| Formula | Space group | Case | measured | Functional | Remark | Result |
|---|---|---|---|---|---|---|
| Si4Ge3Sn | P3m1 | neutral silicon vacancy (V_Si) (next to 3 Ge and 1 Si), periodic cell with 32 atoms | - | GGA-PBEsol | - | average nearest-neighbor outward relaxation at the defect site -0.167 Å; maximum host-atom displacement Δr_max 0.286 Å |
| TaGe2 | P6222 | (0001) surface, 6.8 Å film | bulk TaGe2 (C40, P6222): band gap 0 eV (a metal, no gap) | GGA-PBE | - | calculated VBM–CBM gap 0.00 eV |
| Hf3S2Se2Te2 | C2/m | free-standing 2D crystal, 1L | - | rev-vdW-DF2 | - | workfunction 5.05 eV |
| Ti2CSn MAX phase | P63/mmc | lead on the tin site (Pb_Sn), 1-in-8 replacement | - | LAK | - | DOS within ~0.4 eV of E_F 0.433 states/eV per atom |
| tetragonal Pt2Si | - | - | - | PET-OMAD-S (machine-learned potential) | doubtful | C44 55.03 GPa; ν_VRH 0.414; aggregate compressional wave velocity V_P 4.261 km/s; polycrystalline shear wave velocity 1.631 km/s; Θ_D (elastic) 222.1 K |
| PtAuSn8 | C222 | - | - | PET-MAD-S 1.6 (machine-learned potential) | without LO-TO splitting | highest-frequency Γ mode without LO–TO splitting 138 cm^-1 |
| zinc blende SiGe | - | - | - | GFN1-xTB (tight binding) | - | bulk modulus 76 GPa |
| Co3Ir | P63/mmc | (0001) surface, 8.2 Å film | - | r2SCAN+rVV10 | doubtful: it includes the strain energy of another functional's geometry | surface energy σ 2.46 J m⁻² |
| CdHgS2 | - | (11-20) film, about 8 Å thick, with Te for the outermost S | - | GGA-PBEsol | - | mean nearest-neighbour distance 2.570 Å; thickness d from the bottommost to the topmost atom 7.431 Å; nearest-neighbor distance between a substituted site and the rest of the film 2.731 Å |
| NiO2 | - | sheet, under -1.5% of biaxial strain in its plane | - | HSE | - | ionisation energy 9.93 eV |
| Mg3CdZn2O6 | P3m1 | indium on the zinc site (In_Zn) (site 2 of 2), 1-in-6 replacement | - | r²SCAN | - | calculated largest energy gap near the Fermi level 0.760 eV; calculated energy gap between occupied and unoccupied states 0.000 eV |
| α-cristobalite-like CO2 (100) surface | P41212 | slab thickness = 8.1 Å | - | HSE06@PBE | - | calculated VBM–CBM gap 6.89 eV |